DFT results

- amorphous In-Ga-Zn oxide (In:Ga:Zn = 3:1:1), O atom (neighbours Zn at 1.94 Å (which has 4 O), Zn at 1.95 Å (5 O), In at 2.08 Å (6 O), In at 2.45 Å (6 O)), defect-free, quenched sample 6, 1 eV broadening, energy scale calibrated to ZnO's measured peak: r2SCAN with a full core hole (remark: such values missed their lab check; a learned potential made the glass) photon energy at which the O K-edge absorption cross section first reaches 0.25 Mb 531.46 eV, O K-edge absorption centroid position in the 528–548 eV window 538.44 eV, O K-edge XANES peak energy (peak 1 of 5) 533.4 eV, O K-edge NEXAFS peak energy (2nd peak out of 5) 535.7 eV, hν at O K-edge XAS peak 3 of 5 537.7 eV, energy position of peak 4 of 5 in the O K-edge X-ray absorption near-edge structure 539.7 eV
- amorphous Ga-Zn-O with Ga:Zn = 5:1, O atom (of a hydroxyl; neighbours Ga at 1.83 Å (which has 4 O), Ga at 2.06 Å (5 O); H at 0.973 Å; 0.97 Å from the defect) at interstitial H (charge +1; as a hydroxyl; nearest metals Ga at 2.4 Å, Zn at 2.6 Å, Ga at 2.6 Å, Zn at 3.1 Å and Ga at 3.1 Å), 1 eV smearing, energy calibration from the experimental ZnO peak position: LAK with a full core hole on r2SCAN geometries (remark: such values missed their lab check; a learned potential made the glass; includes a lasting rearrangement of the glass) photon energy at which the O K-edge absorption cross section first reaches 0.25 Mb 533.92 eV, O K-edge absorption centroid position in the 528–548 eV window 539.76 eV, O K-edge XANES peak energy (peak 1 of 3) 536.6 eV, O K-edge NEXAFS peak energy (2nd peak out of 3) 539.8 eV, hν at O K-edge XAS peak 3 of 3 542.2 eV
- a-InGaZnO (In:Ga:Zn = 2:1:3), O atom (neighbours Zn at 1.90 Å (which has 4 O), Zn at 1.98 Å (4 O), Zn at 2.00 Å (4 O), Ga at 2.11 Å (5 O)), no defects, quench #3, broadening = 1 eV, energy calibrated to expt. ZnO peak: LAK with a full core hole on r2SCAN geometries (remark: such values missed their lab check; a learned potential made the glass) photon energy at which the O K-edge absorption cross section first reaches 0.25 Mb 531.91 eV, O K-edge absorption centroid position in the 528–548 eV window 538.75 eV, O K-edge XANES peak energy (peak 1 of 3) 534.7 eV, O K-edge NEXAFS peak energy (2nd peak out of 3) 537.9 eV, hν at O K-edge XAS peak 3 of 3 544.0 eV
- amorphous Ga-Zn-O with Ga:Zn = 2:1, O atom (neighbours Ga at 1.81 Å (which has 4 O), Ga at 1.86 Å (4 O), Zn at 1.91 Å (4 O)), no defects, quench #7, broadening = 1 eV, energy calibrated to expt. ZnO peak: r2SCAN with half a core hole (remark: such values missed their lab check; a learned potential made the glass) photon energy at which the O K-edge absorption cross section first reaches 0.25 Mb 533.43 eV, O K-edge absorption centroid position in the 528–548 eV window 539.16 eV, O K-edge XANES peak energy (peak 1 of 2) 537.4 eV, O K-edge NEXAFS peak energy (2nd peak out of 2) 546.6 eV
- a-InGaZnO (In:Ga:Zn = 1:2:1), O atom (neighbours Ga at 1.85 Å (which has 4 O), Zn at 1.96 Å (4 O), In at 2.21 Å (6 O)), no defects, quench #7, broadening = 1 eV, energy calibrated to expt. ZnO peak: r2SCAN with a full core hole (remark: such values missed their lab check; a learned potential made the glass) photon energy at which the O K-edge absorption cross section first reaches 0.25 Mb 532.20 eV, O K-edge absorption centroid position in the 528–548 eV window 538.14 eV, O K-edge XANES peak energy (peak 1 of 2) 534.5 eV, O K-edge NEXAFS peak energy (2nd peak out of 2) 536.9 eV
- amorphous InGaZnO₄ quenched at 3 K/ps, O atom (of a hydroxyl; neighbours Ga at 1.95 Å (which has 5 O), In at 2.12 Å (6 O); H at 0.982 Å; 0.98 Å from the defect) at interstitial H (charge +1; as a hydroxyl; nearest metals Ga at 2.3 Å, Ga at 2.6 Å, In at 2.8 Å, Zn at 2.9 Å and In at 3.0 Å), 1 eV smearing, energy calibration from the experimental ZnO peak position: LAK with a full core hole on r2SCAN geometries (remark: such values missed their lab check; a learned potential made the glass; includes a lasting rearrangement of the glass) photon energy at which the O K-edge absorption cross section first reaches 0.25 Mb 533.53 eV, O K-edge absorption centroid position in the 528–548 eV window 539.70 eV, O K-edge XANES peak energy (peak 1 of 2) 535.6 eV, O K-edge NEXAFS peak energy (2nd peak out of 2) 538.4 eV
- amorphous In-Zn-O with In:Zn = 2:1, O atom (neighbours Zn at 1.97 Å (which has 4 O), In at 2.05 Å (6 O), In at 2.15 Å (5 O), Zn at 2.30 Å (5 O)), no defects, quench #1, broadening = 1 eV, energy calibrated to expt. ZnO peak: LAK with a full core hole on r2SCAN geometries (remark: such values missed their lab check; a learned potential made the glass) photon energy at which the O K-edge absorption cross section first reaches 0.25 Mb 531.58 eV, O K-edge absorption centroid position in the 528–548 eV window 538.19 eV, O K-edge XANES peak energy (peak 1 of 3) 533.4 eV, O K-edge NEXAFS peak energy (2nd peak out of 3) 537.2 eV, hν at O K-edge XAS peak 3 of 3 539.3 eV
- amorphous Ga-Zn-O with Ga:Zn = 1:5, O atom (of a hydroxyl; neighbours Zn at 2.01 Å (which has 4 O), Zn at 2.09 Å (4 O), Zn at 2.18 Å (4 O); H at 0.969 Å; 0.97 Å from the defect) at interstitial H (charge +1; as a hydroxyl; nearest metals Zn at 2.6 Å, Zn at 2.7 Å, Zn at 2.8 Å, Zn at 3.0 Å and Zn at 3.0 Å), 1 eV smearing, energy calibration from the experimental ZnO peak position: LAK with a full core hole on r2SCAN geometries (remark: such values missed their lab check; a learned potential made the glass; includes a lasting rearrangement of the glass) photon energy at which the O K-edge absorption cross section first reaches 0.25 Mb 533.30 eV, O K-edge absorption centroid position in the 528–548 eV window 539.12 eV, O K-edge XANES peak energy (peak 1 of 2) 536.1 eV, O K-edge NEXAFS peak energy (2nd peak out of 2) 544.8 eV
- amorphous In-Ga-O with In:Ga = 1:5, O atom (neighbours Ga at 1.82 Å (which has 4 O), Ga at 1.86 Å (5 O), Ga at 2.10 Å (5 O); 2.21 Å from the defect) at an O vacancy (charge +2; the missing O was bonded to 3 Ga; nearest metals Ga at 2.0 Å, Ga at 2.0 Å, Ga at 2.3 Å, Ga at 2.8 Å and Ga at 3.0 Å), 1 eV smearing, energy calibration from the experimental ZnO peak position: r2SCAN with half a core hole (remark: such values missed their lab check; a learned potential made the glass) photon energy at which the O K-edge absorption cross section first reaches 0.25 Mb 531.89 eV, O K-edge absorption centroid position in the 528–548 eV window 539.54 eV, O K-edge XANES peak energy (peak 1 of 4) 534.9 eV, O K-edge NEXAFS peak energy (2nd peak out of 4) 538.9 eV, hν at O K-edge XAS peak 3 of 4 541.8 eV, energy position of peak 4 of 4 in the O K-edge X-ray absorption near-edge structure 545.5 eV
- amorphous In-Ga-Zn oxide (In:Ga:Zn = 2:3:1), O atom (neighbours Ga at 1.90 Å (which has 6 O), Ga at 1.93 Å (5 O), In at 2.10 Å (6 O)), defect-free, quenched sample 2, 1 eV broadening, energy scale calibrated to ZnO's measured peak: r2SCAN with half a core hole (remark: such values missed their lab check; a learned potential made the glass) photon energy at which the O K-edge absorption cross section first reaches 0.25 Mb 531.43 eV, O K-edge absorption centroid position in the 528–548 eV window 539.26 eV, O K-edge XANES peak energy (peak 1 of 4) 532.8 eV, O K-edge NEXAFS peak energy (2nd peak out of 4) 534.9 eV, hν at O K-edge XAS peak 3 of 4 540.3 eV, energy position of peak 4 of 4 in the O K-edge X-ray absorption near-edge structure 542.1 eV
- amorphous In-Ga-Zn oxide (In:Ga:Zn = 3:2:1), O atom (neighbours Ga at 1.91 Å (which has 5 O), In at 2.10 Å (6 O), In at 2.18 Å (6 O), In at 2.20 Å (6 O)), defect-free, quenched sample 5, 1 eV broadening, energy scale calibrated to ZnO's measured peak: LAK with a full core hole on r2SCAN geometries (remark: such values missed their lab check; a learned potential made the glass) photon energy at which the O K-edge absorption cross section first reaches 0.25 Mb 532.26 eV, O K-edge absorption centroid position in the 528–548 eV window 539.04 eV, O K-edge XANES peak energy (peak 1 of 3) 534.2 eV, O K-edge NEXAFS peak energy (2nd peak out of 3) 539.1 eV, hν at O K-edge XAS peak 3 of 3 542.6 eV
- amorphous In-Zn-O with In:Zn = 5:1, O atom (neighbours In at 2.07 Å (which has 6 O), In at 2.07 Å (5 O), In at 2.11 Å (6 O)), no defects, quench #1, broadening = 1 eV, energy calibrated to expt. ZnO peak: LAK with a full core hole on r2SCAN geometries (remark: such values missed their lab check; a learned potential made the glass) photon energy at which the O K-edge absorption cross section first reaches 0.25 Mb 530.94 eV, O K-edge absorption centroid position in the 528–548 eV window 538.48 eV, O K-edge XANES peak energy (peak 1 of 3) 532.5 eV, O K-edge NEXAFS peak energy (2nd peak out of 3) 538.5 eV, hν at O K-edge XAS peak 3 of 3 542.8 eV
- amorphous In-Ga-O with In:Ga = 3:1, O atom (neighbours Ga at 1.92 Å (which has 6 O), In at 2.13 Å (6 O), In at 2.20 Å (6 O), In at 2.23 Å (5 O)), no defects, quench #6, broadening = 1 eV, energy calibrated to expt. ZnO peak: LAK with a full core hole on r2SCAN geometries (remark: such values missed their lab check; a learned potential made the glass) photon energy at which the O K-edge absorption cross section first reaches 0.25 Mb 531.98 eV, O K-edge absorption centroid position in the 528–548 eV window 539.03 eV, O K-edge XANES peak energy (peak 1 of 2) 535.0 eV, O K-edge NEXAFS peak energy (2nd peak out of 2) 541.3 eV
- a-InGaZnO (In:Ga:Zn = 2:1:1), O atom (neighbours Ga at 1.87 Å (which has 5 O), In at 2.08 Å (4 O), In at 2.21 Å (5 O); 1.61 Å from the defect) at an O vacancy (charge +2; the missing O was bonded to 2 In, 1 Ga and 1 Zn; nearest metals In at 2.1 Å, Ga at 2.4 Å, In at 2.7 Å, Zn at 2.7 Å and In at 3.5 Å), 1 eV smearing, energy calibration from the experimental ZnO peak position: r2SCAN with half a core hole (remark: such values missed their lab check; a learned potential made the glass) photon energy at which the O K-edge absorption cross section first reaches 0.25 Mb 531.66 eV, O K-edge absorption centroid position in the 528–548 eV window 538.70 eV, O K-edge XANES peak energy (peak 1 of 4) 534.5 eV, O K-edge NEXAFS peak energy (2nd peak out of 4) 537.0 eV, hν at O K-edge XAS peak 3 of 4 544.2 eV, energy position of peak 4 of 4 in the O K-edge X-ray absorption near-edge structure 547.5 eV
- amorphous Ga-Zn oxide (Ga:Zn = 1:2), O atom (of a hydroxyl; neighbours Zn at 1.87 Å (which has 4 O), Zn at 1.93 Å (4 O); H at 0.972 Å; 0.97 Å from the defect) at interstitial H (charge +1; as a hydroxyl; nearest metals Zn at 2.4 Å, Zn at 2.5 Å, Ga at 2.6 Å, Zn at 2.7 Å and Ga at 3.4 Å), 1 eV broadening, energy scale calibrated to ZnO's measured peak: LAK with a full core hole on r2SCAN geometries (remark: such values missed their lab check; a learned potential made the glass; includes a lasting rearrangement of the glass) photon energy at which the O K-edge absorption cross section first reaches 0.25 Mb 533.46 eV, O K-edge absorption centroid position in the 528–548 eV window 539.54 eV, photon energy at the only peak of the oxygen K-edge X-ray absorption spectrum 537.8 eV
- amorphous In-Ga oxide (In:Ga = 2:1), O atom (neighbours Ga at 1.91 Å (which has 4 O), Ga at 1.92 Å (4 O), In at 2.24 Å (6 O), In at 2.26 Å (6 O)), defect-free, quenched sample 1, 1 eV broadening, energy scale calibrated to ZnO's measured peak: LAK with a full core hole on r2SCAN geometries (remark: such values missed their lab check; a learned potential made the glass) photon energy at which the O K-edge absorption cross section first reaches 0.25 Mb 532.85 eV, O K-edge absorption centroid position in the 528–548 eV window 538.54 eV, O K-edge XANES peak energy (peak 1 of 2) 534.3 eV, O K-edge NEXAFS peak energy (2nd peak out of 2) 545.8 eV